Computed values

formula & symmetry & theory & remark & result \\
\hline
orthorhombic Al3Ni2La5 & Cmcm & r2SCAN & - & unscreened plasma frequency ω_p from the r²SCAN functional 1.95 eV; 300 K resistivity of 8-nm-wide square nanowires calculated with the r²SCAN functional 206.0 μΩ cm; phonon contribution to the resistivity at 77 K (Ziman formula, r2SCAN meta-GGA) 47.08 μΩ cm; Drude scattering time τ at 300 K 5.62 fs; temperature coefficient of the phonon-limited resistivity at 300 K in r2SCAN 0.347 % per K; resistivity anisotropy ρ_max/ρ_min (r2SCAN) 1.52 \\
cubic bismuth pyrostannate(110) surface & - & r2SCAN & may be polar & surface energy γ 1.19 J/m2 \\